Computed values

formula; symmetry; theory; remark; ratio of bulk to shear moduli (K/G); longitudinal wave speed c_L [km/s]; transverse elastic wave velocity v_t [km/s]; average speed of sound [km/s]; characteristic Debye temperature Θ [K]; minimum lattice thermal conductivity [W m⁻¹ K⁻¹]; experiment
Ta4GaP; P4/mcc; r2SCAN; metallic, and in good metals electrons carry most of the heat; 2.02; 5.05; 2.76; 3.08; 363; 0.92; -
orthorhombic Y₄CBiSb; #63; r2SCAN+rVV10; metallic, and in good metals electrons carry most of the heat; 2.15; 4.24; 2.27; 2.54; 256; 0.56; -
orthorhombic ZnF₂; #60; r2SCAN; -; 3.09; 5.58; 2.66; 2.99; 396; 1.2; ZnF2 (rutile, P42/mnm): longitudinal speed of sound 5.737 km/s (298 K, Hill average of single-crystal constants, ultrasonic pulse), transverse speed of sound 2.818 km/s (298 K, Hill average of single-crystal constants, ultrasonic pulse), Debye temperature 416.7 K (296 K, from elastic constants, from Hill average sound velocities at room temperature, ultrasonic pulse)
HfNiRh2; P4/mmm; r2SCAN; metallic, and in good metals electrons carry most of the heat; 2.08; 5.24; 2.83; 3.16; 387; 1.0; -
cubic Cr₄Cu₃SrO₁₂; #204; r2SCAN+U; metallic, and in good metals electrons carry most of the heat; 1.81; 8.12; 4.58; 5.10; 713; 2.1; -
rhombohedral Fe₈Zr₃Ge; #160; r2SCAN; metallic, and in good metals electrons carry most of the heat; 2.09; 5.62; 3.03; 3.39; 415; 1.1; -
tetragonal BiZrY; #129; r2SCAN+rVV10; metallic, and in good metals electrons carry most of the heat; 2.09; 4.02; 2.17; 2.42; 242; 0.53; -
rhombohedral Pd₃Co₂; #166; r2SCAN; metallic, and in good metals electrons carry most of the heat; 2.56; 4.98; 2.52; 2.83; 354; 0.98; -
Dy3GaO6; Cmc21; r2SCAN; -; 2.24; 5.52; 2.92; 3.26; 411; 1.1; -
tetragonal ZnAu₂Sr₅; #140; r2SCAN; metallic, and in good metals electrons carry most of the heat; 2.14; 2.85; 1.53; 1.71; 156; 0.31; -
orthorhombic Ga₄IrNiSc₂; #38; r2SCAN; metallic, and in good metals electrons carry most of the heat; 2.33; 4.98; 2.60; 2.91; 344; 0.89; -
B19′ CuZr martensite; -; r2SCAN; metallic, and in good metals electrons carry most of the heat; 3.32; 4.88; 2.26; 2.54; 292; 0.78; CuZr (amorphous): transverse speed of sound 1.98 km/s (ultrasonic velocity), Debye temperature 231 K
tetragonal CuLaCa₂Ba; #123; r2SCAN; metallic, and in good metals electrons carry most of the heat; 1.78; 3.37; 1.91; 2.12; 186; 0.34; -
trigonal AgPt₆Pd₃; #164; r2SCAN; metallic, and in good metals electrons carry most of the heat; 3.89; 4.11; 1.80; 2.03; 243; 0.69; -
MgPd5Au2; I4/mmm; r2SCAN; metallic, and in good metals electrons carry most of the heat; 3.09; 4.27; 2.03; 2.28; 272; 0.74; -
hexagonal AuCaSb; #186; r2SCAN; metallic, and in good metals electrons carry most of the heat; 1.73; 3.34; 1.91; 2.12; 216; 0.46; -
tetragonal Ni₆MnW; #123; r2SCAN; metallic, and in good metals electrons carry most of the heat; 2.03; 5.83; 3.17; 3.54; 468; 1.3; -
monoclinic Rh₄NiLa₇; #8; r2SCAN; metallic, and in good metals electrons carry most of the heat; 3.84; 3.23; 1.42; 1.60; 158; 0.37; -
rhombohedral Co₆Ti₇; #166; r2SCAN; metallic, and in good metals electrons carry most of the heat; 2.51; 6.09; 3.11; 3.49; 439; 1.2; -
V5As4; I4/m; r2SCAN; metallic, and in good metals electrons carry most of the heat; 1.38; 5.22; 3.17; 3.50; 418; 1.0; -
monoclinic CrMn₂O₅; #13; r2SCAN+U; -; 2.02; 8.08; 4.41; 4.92; 680; 2.0; -
tetragonal AlIn₂MgBa; #119; r2SCAN; metallic, and in good metals electrons carry most of the heat; 1.42; 4.09; 2.46; 2.72; 267; 0.55; -
tetragonal PdIrRh₄; #123; r2SCAN; metallic, and in good metals electrons carry most of the heat; 1.94; 5.76; 3.19; 3.55; 439; 1.2; -
orthorhombic Cr₆DyGe₆; #38; r2SCAN; metallic, and in good metals electrons carry most of the heat; 1.04; 5.08; 3.30; 3.62; 429; 1.0; -
monoclinic BaTeO₄; #14; r2SCAN; -; 1.97; 4.19; 2.31; 2.57; 298; 0.74; -
orthorhombic BaB₂S₆; #64; r2SCAN; -; 1.98; 4.23; 2.33; 2.59; 278; 0.64; -
tetragonal ZnAu₄Ca₅; #123; r2SCAN; metallic, and in good metals electrons carry most of the heat; 2.50; 3.26; 1.66; 1.86; 193; 0.45; -
orthorhombic Ga₂IrSc; #63; r2SCAN; metallic, and in good metals electrons carry most of the heat; 3.38; 4.40; 2.03; 2.28; 266; 0.72; -
tetragonal AuTi; #123; r2SCAN; metallic, and in good metals electrons carry most of the heat; 2.60; 4.35; 2.19; 2.46; 285; 0.74; -
YbRh2Ge2; I4/mmm; r2SCAN; metallic, and in good metals electrons carry most of the heat; 1.92; 4.65; 2.58; 2.87; 329; 0.81; -
monoclinic InSbTe₄; #12; r2SCAN+rVV10; metallic, and in good metals electrons carry most of the heat; 3.32; 3.12; 1.45; 1.63; 154; 0.34; -
monoclinic GaCuY; #12; r2SCAN; metallic, and in good metals electrons carry most of the heat; 1.73; 4.87; 2.78; 3.09; 346; 0.82; -